When the reaction WF6 → WF5* + F* at a full inhibitor layer of acetic acid (bound by AcOH → C2H3O2* + ½ H2; 7.4 per nm²), less one molecule per cell, on bare W(110) (1.48 nm² cell) is calculated with r2SCAN+rVV10 (remark: not checked against measurements; from a constrained structure, not a true saddle; the inhibitors move aside, over an unknown barrier), the apparent activation energy relative to the separated reactants is 0.93 eV and the ΔETS, inhibited minus uninhibited surface, each at its best site is 3.03 eV.
We ran r2SCAN+rVV10 on the reaction Al(iBu)3 → Al(iBu)2* + iBu* (Al(iBu)3 = triisobutylaluminium) at a full inhibitor layer of aniline (bound by aniline → C6H6N* + ½ H2; 1.9 per nm²) on Ru (0001), bare (simulation cell cross-section 1.57 nm²) (remark: not checked against measurements; an unconfirmed saddle) and found that its apparent activation energy relative to the separated reactants is -0.60 eV and its transition-state energy relative to the adsorbed state is 1.39 eV.
When the reaction O-[C3H9Si]* + LaCp3 → O-La(C5H5)2* + [C3H9Si]C5H5 (LaCp3 = tris(cyclopentadienyl)lanthanum) at a full inhibitor layer of (dimethylamino)trimethylsilane (bound by SiMe3(NMe2) + H* → SiC3H9* + C2H7N; 2.5 per nm²), less one molecule per cell, on amorphous HfO2 with 6.7 OH per nm² (1.19 nm² cell) is calculated with rev-vdW-DF2//r2SCAN+rVV10 (remark: not checked against measurements; a spectator ligand has slipped on or left its metal; one patch of a glass that a learned potential made), the apparent activation energy relative to the separated reactants is 1.41 eV and the transition-state energy relative to the adsorbed state is 2.50 eV.
We ran optB88-vdW//r2SCAN+rVV10 on the reaction [C4H9S]* + Ru(EtCp)(dmpd) → dmpd* + [C4H9S]Ru(EtCp) (Ru(EtCp)(dmpd) = (2,4-dimethylpentadienyl)(ethylcyclopentadienyl)ruthenium) at a full inhibitor layer of butanethiol (bound by BuSH → C4H9S* + ½ H2; 6.1 per nm²) on Cu (111), bare (simulation cell cross-section 1.48 nm²) (remark: not checked against measurements; a surface atom is drawn up, over an unknown barrier; an inhibitor lifts off the surface, over an unknown barrier; from a constrained structure, not a true saddle; its electronic state is in doubt) and found that its apparent activation energy relative to the separated reactants is 3.66 eV and its transition-state energy relative to the adsorbed state is 4.26 eV.
We ran optB88-vdW//r2SCAN+rVV10 on the reaction Mo(CO)6 → Mo(CO)5* + CO* at a full inhibitor layer of acetylacetone (enol) (bound by Hacac → C5H7O2* + ½ H2; 3.4 per nm²) on bare TiN(100) slab (simulation cell cross-section 1.78 nm²) (remark: not checked against measurements) and found that its apparent activation energy relative to the separated reactants is 1.12 eV, its ΔETS, inhibited minus uninhibited surface, each at its best site is 1.94 eV and its reaction energy before product desorption, relative to the separated reactants is 0.90 eV.